First-principles data

1. trigonal Au-Ga-Sn compound Au$_2$Ga$_2$Sn (P-3m1): PBEsol K$_0$ 79 GPa
2. tetragonal Ti-Ag compound TiAg$_5$ (P4/mmm): HSE06 K$_0$ 94 GPa
3. trigonal Ga$_6$N$_2$PAs$_3$ (P3m1): PBEsol K$_0$ 87 GPa
4. trigonal VTa$_4$NbC$_6$ (vanadium tantalum niobium carbide) (P3m1): PET-MAD-S 1.6 (machine-learned potential) K$_0$ 243 GPa
5. monoclinic ordered BeGeP$_{1.5}$Sb$_{0.5}$ (C2): PET-OMat-S (machine-learned potential) K$_0$ 71 GPa
6. Al7P3AsSb3 (R3m): PET-MAD-S 1.6+D3(BJ) (machine-learned potential) K$_0$ 66 GPa
7. Sc2PBi (P63/mmc): PET-OMAD-S (machine-learned potential) K$_0$ 79 GPa
8. tetragonal Sr-Y-Al compound SrYAl$_4$ (I-4m2): SevenNet-0 (machine-learned potential) K$_0$ 51 GPa
9. tetragonal LaY$_4$LiS$_8$ (lanthanum yttrium lithium sulfide) (I-4): PBEsol K$_0$ 79 GPa
10. tetragonal BaCu$_2$P$_4$ (barium copper phosphide) (I4/mmm): PBEsol K$_0$ 89 GPa
11. tetragonal CaCu$_3$Si (calcium copper silicide) (I4mm): PET-OMat-S (machine-learned potential) K$_0$ 83 GPa
12. TiRhPtAl (I-4m2): PET-OMat-S (machine-learned potential) K$_0$ 187 GPa
13. rhombohedral Ge$_3$Si$_{11}$ (R3m): Tersoff (force field) K$_0$ 93 GPa
14. tetragonal Y-Ir-Ga compound YIrGa$_5$ (P4/mmm): HSE06 K$_0$ 98 GPa
15. tetragonal Ru-Co-Ga compound RuCo$_2$Ga$_3$ (P4/mmm): r2SCAN K$_0$ 207 GPa
16. BaPdNiAl (R3m): PBEsol K$_0$ 58 GPa